Simulation summary

F6SnSr (P312), +1.8% shear strain between [11-20] and [1-100] by SevenNet-l3i5 (machine-learned potential) -> strain energy 0.133 meV/atom, shear stress σ_s 0.132 GPa
La2RuPtSi6 (Amm2) by SOGGA -> density of states within about 0.4 eV of the Fermi energy 0.327 states/eV per atom, excess enthalpy over a mechanical mixture of I4mm LaPtSi3 and I4mm LaRuSi3 -13.93 meV/atom
Al2BP3 (Imm2), +0.75% biaxial strain in the (001) plane by SOGGA11 -> cell volume per atom 17.2 A^3/atom
lithium indium telluride (P-3m1) by DFT (r2SCAN) (remark: without LO-TO splitting) -> ω_max(Γ) 235 cm^-1
C40 VSi2 (P6222), +2.4% uniaxial strain along [11-20] by hybrid DFT (HSE06) -> density of states within about 0.2 eV of the Fermi energy 0.365 states/eV per atom, strain energy 8.378 meV/atom, uniaxial stress (tension positive) 8.833 GPa
Nb2Pt (I4/mcm), at 12 GPa by DFT (PBEsol) -> density of states within about 0.2 eV of the Fermi energy 0.940 states/eV per atom
Cs2TiTeO6 (Fm-3m) by mBJ -> median optical excitation energy 5.636 eV
AuClCs2 (Cmcm), -1.2% biaxial strain in the (001) plane by GLLB-SC -> calculated E_g 2.57 eV
CuLaO2 (P63/mmc) by rev-vdW-DF2 (remark: doubtful) -> hole eff. mass (directional harmonic avg.) 2.840 m0
Cu4PdY (R3m) by r2SCAN+SOC -> cell volume per atom 15.0 A^3/atom
SbTi3 (Pm-3m) by hybrid DFT (HSE06) -> density of states within about 0.2 eV of the Fermi energy 0.950 states/eV per atom, mean Fermi velocity ⟨v_F⟩ 2.265 10⁵ m/s
C3NSc5 (P63mc) by DFT (PBEsol) -> lowest zone-center optical phonon frequency (negative if imaginary) 34.64 cm^-1